{"compound": "amorphous HfO₂ surface bearing 6.7 OH groups per nm²", "system": "reaction O-H* + Hf(NMe2)4 → O-Hf(NMe2)3* + HNMe2 (Hf(NMe2)4 = tetrakis(dimethylamido)hafnium) at a full inhibitor layer of octylphosphonic acid (bound by OctPO3H2 + OH* → PC8H17O3* + H* + H2O; 5.0 per nm²), in-plane cell area 1.19 nm²", "method": "optB88-vdW//r2SCAN+rVV10", "remark": "not checked against measurements; from a constrained structure, not a true saddle; one patch of a glass that a learned potential made; the reference layer relaxed to a lower form", "transition-state energy (relative to the separated reactants) [eV]": 15.53, "activation barrier (from the adsorbed state) [eV]": 16.37, "shift of the transition-state energy by the inhibitor (inhibited less uninhibited surface, each at its best site) [eV]": 17.55}